| formula | space group | case | functional | remark | result |
|---|---|---|---|---|---|
| ZrTa<sub>2</sub>C<sub>3</sub> | P2/m | neutral V<sub>Ta</sub> defect (site 3 of 3), 24-site supercell | r2SCAN | - | DOS within ~0.4 eV of E<sub>F</sub> 0.210 states/eV per atom |
| Al<sub>4</sub>Hf<sub>2</sub>C<sub>5</sub> | R-3m | N<sub>C</sub> defect (next to 6 Hf), doped with 20% nitrogen | r2SCAN | - | DOS within ~0.4 eV of E<sub>F</sub> 0.102 states/eV per atom |
| Zr<sub>2</sub>TiN<sub>3</sub> | P-3m1 | Hf<sub>Zr</sub> defect, doped with 25% hafnium | WC | - | DOS within ~0.4 eV of E<sub>F</sub> 0.354 states/eV per atom |
| HfZrTi<sub>2</sub>Si<sub>8</sub> | C2 | Al<sub>Si</sub> defect (site 4 of 6), 1 out of 24 | r²SCAN+SOC | - | DOS within ~0.4 eV of E<sub>F</sub> 0.241 states/eV per atom |
| PbGeCSi | R3m | N<sub>C</sub> defect, doped with 25% nitrogen | r2SCAN | - | DOS within ~0.4 eV of E<sub>F</sub> 0.140 states/eV per atom |
| SnGe5Si2 | P3m1 | neutral Sn vacancy, 32-atom cell | GFN1-xTB (tight binding) | - | DOS within ~0.4 eV of E<sub>F</sub> 0.319 states/eV per atom |
| IrCuAl<sub>4</sub> | I422 | neutral B<sub>i</sub> defect, 24-site supercell | PBE | - | DOS within ~0.4 eV of E<sub>F</sub> 0.355 states/eV per atom |
| PtCuAl4 | I422 | Sn substituting for Al, 1 in 16 | PBE | - | DOS within ~0.4 eV of E<sub>F</sub> 0.349 states/eV per atom |
| ZrTaC<sub>2</sub> | R-3m | B<sub>C</sub> defect, 1 out of 14 | PBEsol | - | DOS within ~0.4 eV of E<sub>F</sub> 0.280 states/eV per atom |
| Hf3TaSe7Te | P3m1 | neutral Se vacancy (site 2 of 7), 36-atom cell | rev-vdW-DF2 | - | DOS within ~0.4 eV of E<sub>F</sub> 0.277 states/eV per atom |
| Hf<sub>8</sub>AlGe<sub>3</sub> | P422 | - | PBEsol | - | DOS within ~0.4 eV of E<sub>F</sub> 0.535 states/eV per atom |
| beta-SrSi<sub>2</sub> | - | neutral O<sub>i</sub> defect, 30-site supercell | PBE | - | DOS within ~0.4 eV of E<sub>F</sub> 0.313 states/eV per atom |
| Hg<sub>2</sub>STe | R3m | Au<sub>Hg</sub> defect (next to 3 S and 1 Te), 1 out of 14 | LAK | - | DOS within ~0.4 eV of E<sub>F</sub> 0.149 states/eV per atom |
| LiCoSc<sub>2</sub> | Fm-3m | neutral V<sub>Sc</sub> defect, 32-site supercell | PBEsol | - | DOS within ~0.4 eV of E<sub>F</sub> 0.754 states/eV per atom |
| HfTaNbC<sub>3</sub> | P3m1 | neutral H<sub>i</sub> defect, 24-site supercell | LDA | - | DOS within ~0.4 eV of E<sub>F</sub> 0.267 states/eV per atom |
| Ti<sub>2</sub>CO | R-3m | neutral V<sub>C</sub> defect, 28-site supercell | PBEsol | - | DOS within ~0.4 eV of E<sub>F</sub> 0.489 states/eV per atom |
| Heusler Ni<sub>2</sub>MnSn | Fm-3m | - | vdW-DF-cx | - | DOS within ~0.4 eV of E<sub>F</sub> 0.657 states/eV per atom; spin polarization around the Fermi energy -26.02 %; highest spin moment of any atom 3.406 Bohr magnetons |
| ScTaC<sub>2</sub> | R-3m | neutral V<sub>Sc</sub> defect, 28-site supercell | PBEsol | - | DOS within ~0.4 eV of E<sub>F</sub> 0.303 states/eV per atom |
| Li<sub>2</sub>PdIn | F-43m | Ga<sub>In</sub> defect, 1 out of 8 | PBEsol | - | DOS within ~0.4 eV of E<sub>F</sub> 0.372 states/eV per atom |
| Ni6Sn2BiSb | Pmm2 | - | r2SCAN | - | DOS within ~0.4 eV of E<sub>F</sub> 0.478 states/eV per atom |
| IrRh<sub>2</sub>Sn | I4/mmm | - | rSCAN | doubtful | DOS within ~0.4 eV of E<sub>F</sub> 0.934 states/eV per atom |
| TaNb2N3 | P-6m2 | - | PBEsol | - | DOS within ~0.4 eV of E<sub>F</sub> 0.110 states/eV per atom |
| Ta<sub>8</sub>C<sub>5</sub> | R-3m | neutral V<sub>C</sub> defect (site 3 of 3), 26-site supercell | r2SCAN | - | DOS within ~0.4 eV of E<sub>F</sub> 0.475 states/eV per atom |
| V<sub>2</sub>CoNiSi<sub>2</sub> | R3m | - | LAK | doubtful | DOS within ~0.4 eV of E<sub>F</sub> 0.587 states/eV per atom; spin polarization around the Fermi energy 79.40 % |
| SrCu<sub>2</sub>Sb<sub>2</sub> | P4/nmm | neutral V<sub>Sb</sub> defect (5-fold site), 30-site supercell | r2SCAN | - | DOS within ~0.4 eV of E<sub>F</sub> 0.268 states/eV per atom |
| low-temperature orthorhombic La<sub>2</sub>CuO<sub>4</sub> | - | N<sub>O</sub> defect (6-fold site), doped with 12.5% nitrogen | LDA+U | - | DOS within ~0.4 eV of E<sub>F</sub> 0.252 states/eV per atom |
| Si<sub>2</sub>GeSn | Cm | - | r2SCAN | - | DOS within ~0.4 eV of E<sub>F</sub> 0.083 states/eV per atom |
| TaSiC<sub>2</sub> | P3m1 | neutral C<sub>i</sub> defect, 36-site supercell | RPBE | - | DOS within ~0.4 eV of E<sub>F</sub> 0.302 states/eV per atom |
| MoRe3S4Te4 | R3m | neutral Mo-on-Te antisite (next to 3 Re), 24-atom cell | PBE | - | DOS within ~0.4 eV of E<sub>F</sub> 0.299 states/eV per atom |
| Ti3NbN4 | P4/mmm | neutral C interstitial, 32-atom cell | PBE | - | DOS within ~0.4 eV of E<sub>F</sub> 0.410 states/eV per atom |
| Hf<sub>6</sub>O | P-31c | - | PBEsol | - | DOS within ~0.4 eV of E<sub>F</sub> 0.601 states/eV per atom |
| SrCaC2As4 | Pmmm | - | revPBE | - | DOS within ~0.4 eV of E<sub>F</sub> 0.185 states/eV per atom |